At the r2SCAN+D3(BJ)-ATM level, the (010) FrRbO4 surface (C2/m) (6.4 Å film) shows a surface energy per unit area of 0.33 J m⁻².
At the r2SCAN level, the (110) BaYAg2 surface (P4/mmm) (8.0 Å film) shows a workfunction of 2.61 eV.
According to HSE06, ZnP2 (Pna21) has an effective mass of electrons of 0.46 m₀.
According to MACE-MPA-0 (machine-learned potential), TiRuIrAl (F-43m) has an average volume per atom of 14.2 A^3/atom.